Within an independent-particle absorption spectrum (r2SCAN+rVV10, shifted to HSE06's gap), CuKS3Zr in Cmcm is found to have a Δn(589 nm) of 0.591, a real part of the complex refractive index at 589 nm of 3.00 and a computed absorption onset offset E_onset − E_g of 0.07 eV.
Within an independent-particle absorption spectrum (r2SCAN, shifted to HSE06's gap), N3O2ScTa2 in Cmcm is found to have a Δn(589 nm) of 0.581, a real part of the complex refractive index at 589 nm of 2.72 and a computed absorption onset offset E_onset − E_g of 0.08 eV.
NaSbO2 in C2/c was studied in an independent-particle absorption spectrum (r2SCAN, shifted to HSE06's gap), where its Δn(589 nm) equals 0.236, its real part of the complex refractive index at 589 nm equals 2.14 and its computed absorption onset offset E_onset − E_g equals 0.41 eV.
KAuS2 in P4/mbm was studied in an independent-particle absorption spectrum (r2SCAN+rVV10, shifted to HSE06's gap), where its Δn(589 nm) equals 0.925, its real part of the complex refractive index at 589 nm equals 2.87 and its computed absorption onset offset E_onset − E_g equals 0.61 eV.
O4Sb2Zn in P42/mbc was studied in an independent-particle absorption spectrum (r2SCAN, shifted to HSE06's gap), where its Δn(589 nm) equals 0.057, its real part of the complex refractive index at 589 nm equals 2.18 and its computed absorption onset offset E_onset − E_g equals 0.13 eV.
AsBaInO in Cmc21 (gap: own, wavelength: 589, thickness: 500) was studied in r²SCAN, where its Δn(589 nm) equals 1.083.
Within an independent-particle absorption spectrum (r2SCAN+rVV10, shifted to HSE06's gap), BrCl3Nb in C2/m is found to have a Δn(589 nm) of 0.502, a real part of the complex refractive index at 589 nm of 2.48 and a computed absorption onset offset E_onset − E_g of 0.59 eV.
Au3CsTe2 in P-3m1 was studied in an independent-particle absorption spectrum (r2SCAN+rVV10, shifted to HSE06's gap), where its Δn(589 nm) equals 0.096, its real part of the complex refractive index at 589 nm equals 2.98 and its computed absorption onset offset E_onset − E_g equals 0.23 eV.
Within an independent-particle absorption spectrum (r2SCAN+rVV10, shifted to HSE06's gap), AuI3Rb in C2/m (remark: on HSE06's gap) is found to have a Δn(589 nm) of 0.984 and a real part of the complex refractive index at 589 nm of 1.44.
HfZrO2Se2 in P21 was studied in an independent-particle absorption spectrum (r2SCAN, shifted to HSE06's gap), where its Δn(589 nm) equals 0.021, its real part of the complex refractive index at 589 nm equals 2.87 and its computed absorption onset offset E_onset − E_g equals 0.69 eV.
Within an independent-particle absorption spectrum (r2SCAN+rVV10, shifted to HSE06's gap), Al2MgTe4 in R-3m is found to have a Δn(589 nm) of 0.244, a real part of the complex refractive index at 589 nm of 2.90 and a computed absorption onset offset E_onset − E_g of 0.39 eV.
Cs3NbO8 in I-42m was studied in an independent-particle absorption spectrum (r2SCAN, shifted to HSE06's gap), where its Δn(589 nm) equals 0.066, its real part of the complex refractive index at 589 nm equals 1.75 and its computed absorption onset offset E_onset − E_g equals 0.19 eV.
Within an independent-particle absorption spectrum (r2SCAN, shifted to HSE06's gap), ordered Hf0.5Zr0.5O2 in P21/c is found to have a Δn(589 nm) of 0.116, a real part of the complex refractive index at 589 nm of 2.08 and a computed absorption onset offset E_onset − E_g of 0.59 eV.
Within an independent-particle absorption spectrum (r2SCAN+rVV10, shifted to HSE06's gap), F6Hg3Sn in R-3 is found to have a Δn(589 nm) of 0.997, a real part of the complex refractive index at 589 nm of 2.25 and a computed absorption onset offset E_onset − E_g of 0.47 eV.
BMo2O12Sb3 in P1 was studied in an independent-particle absorption spectrum (r2SCAN, shifted to HSE06's gap), where its Δn(589 nm) equals 0.159, its real part of the complex refractive index at 589 nm equals 2.24 and its computed absorption onset offset E_onset − E_g equals 0.21 eV.
P4Sr3 in Fdd2 was studied in an independent-particle absorption spectrum (r2SCAN+rVV10, shifted to HSE06's gap), where its Δn(589 nm) equals 0.677, its real part of the complex refractive index at 589 nm equals 3.50 and its computed absorption onset offset E_onset − E_g equals 0.26 eV.
Within an independent-particle absorption spectrum (r2SCAN+rVV10, shifted to HSE06's gap), LaOBr3 in P21 is found to have a Δn(589 nm) of 0.952, a real part of the complex refractive index at 589 nm of 2.40 and a computed absorption onset offset E_onset − E_g of 0.43 eV.
Within an independent-particle absorption spectrum (r2SCAN+rVV10, shifted to HSE06's gap), CuIP4S3 in P-1 is found to have a Δn(589 nm) of 0.254, a real part of the complex refractive index at 589 nm of 2.64 and a computed absorption onset offset E_onset − E_g of 0.20 eV.
Within an independent-particle absorption spectrum (r2SCAN, shifted to HSE06's gap), Li3NbS4 in I-42m is found to have a Δn(589 nm) of 0.005, a real part of the complex refractive index at 589 nm of 2.36 and a computed absorption onset offset E_onset − E_g of 0.19 eV.
Within an independent-particle absorption spectrum (r2SCAN+rVV10, shifted to HSE06's gap), β-N4Si3 in P63/m is found to have a Δn(589 nm) of 0.013, a real part of the complex refractive index at 589 nm of 1.98 and a computed absorption onset offset E_onset − E_g of 0.78 eV. When N4Si3 (P63/m) is measured, the refractive index is 2.05 (β, at 589 nm, least principal value).
Within an independent-particle absorption spectrum (r2SCAN, shifted to HSE06's gap), Hf2N3O2Ta in Cmcm is found to have a Δn(589 nm) of 0.448, a real part of the complex refractive index at 589 nm of 2.54 and a computed absorption onset offset E_onset − E_g of 0.03 eV.
Within an independent-particle absorption spectrum (r2SCAN+rVV10, shifted to HSE06's gap), Br2CsF in P4/mmm is found to have a Δn(589 nm) of 0.937 and a computed absorption onset offset E_onset − E_g of 0.92 eV.
Within an independent-particle absorption spectrum (r2SCAN+rVV10, shifted to HSE06's gap), Sr2CuSbI2 in R3m is found to have a Δn(589 nm) of 0.797, a real part of the complex refractive index at 589 nm of 2.96 and a computed absorption onset offset E_onset − E_g of 0.58 eV.
Within an independent-particle absorption spectrum (r2SCAN, shifted to HSE06's gap), Br2ClRb in R3m is found to have a Δn(589 nm) of 1.076, a real part of the complex refractive index at 589 nm of 2.05 and a computed absorption onset offset E_onset − E_g of 0.29 eV.